Calculated properties

At the r2SCAN+rVV10 level, KH3Se2O6 in No. 14 shows a computed Eg of 4.87 eV. Experiment gives KH3Se2O6 (Pbcn) an optical gap of 4.88 eV (single crystal, 293 K, optical absorption edge). At the hybrid DFT (HSE06) level, N2O4 in No. 2 shows a computed Eg of 4.01 eV. According to hybrid DFT (HSE06), Ba3SiS5 in Pnma has a computed Eg of 3.82 eV. According to hybrid DFT (HSE06), Lu2CoS2O14Te2 in No. 2 has a computed Eg of 4.60 eV.